Calculated properties

- amorphous Ni60Nb40 with one Nb atom replaced by Bi, mean over sites: DFT (r2SCAN) (remark: not checked against measurements; a learned potential made the glass; only 1 site gave a value; sites were chosen for an easy hop of the host's atom) solute–vacancy binding energy for an adjacent Nb vacancy (positive = attraction) 0.10 eV